Q: What does DFT (r2SCAN) give for Lu1 Nb1 O4 in I41/amd?
A: The highest vibration at Γ, without the longitudinal shift is 917 cm⁻¹, the strongest Raman line between 120 and 400 cm⁻¹ is 309 cm⁻¹, the scattering efficiency of the strongest Raman line between 120 and 400 cm⁻¹ is 240.7 10⁻⁹ per cm and steradian, the scattering efficiency of all the Raman lines between 120 and 400 cm⁻¹, longitudinal ones aside is 359.2 10⁻⁹ per cm and steradian and the share of the strongest Raman line between 120 and 400 cm⁻¹ in the area of all above 50 cm⁻¹, longitudinal ones aside is 27 %.

Q: What does DFT (r2SCAN) give for Au2 Be1 Ca1 Ga1 in P4/nmm?
A: The density is 9.08 g/cm³, the cohesive energy is 3.59 eV/atom and the states at Fermi level is 0.409 per eV per atom.

Q: What does DFT (r2SCAN) give for H3 Pt1 Sr1 in I4/mcm?
A: The calculated band gap is 0.00 eV.

Task: estimate the r2SCAN+rVV10 result for Sb1 Se1 Th1 in P4/nmm.
Answer: volume 26.6 Å³/atom

Task: estimate the DFT (r2SCAN) result for B1 H1 Tc2 in Cmcm.
Answer: formation energy -0.14 eV/atom

Q: What does DFT (r2SCAN) give for Ca1 O2 Pb1 in C2/c?
A: The electronic permittivity is 5.87, the lowest optical vibration is 61 cm⁻¹ and the highest vibration at Γ, with the longitudinal shift is 512 cm⁻¹.

Task: estimate the hybrid DFT (HSE06) result for F4 O4 Zr3 in P-43m.
Answer: calculated least direct gap 5.76 eV

Task: estimate the PBEsol with the coupling to phonons result for S1 Si1 Ti1 in I4/mmm.
Answer: Sommerfeld coefficient γ 5.10 mJ/(mol K²)

Task: estimate the DFT (r2SCAN) result for H1 K2 Nb1 O4 in Pc (remark: without LO-TO splitting).
Answer: highest zone-center phonon 3762 cm-1

Task: estimate the DFT (r2SCAN) result for As6 O24 Sr1 Zr4 in R-3.
Answer: static dielectric constant 11.5

Task: estimate the HSE06 with spin-orbit coupling result for Bi4Te2S in R-3m.
Answer: band gap by HSE06 with spin-orbit coupling 0.00 eV and topological band gap by HSE06 0.00 eV

Task: estimate the r2SCAN+rVV10 result for SmOBr in P4/nmm (remark: 4f moments left out).
Answer: magnetic moment 0.00 μB/atom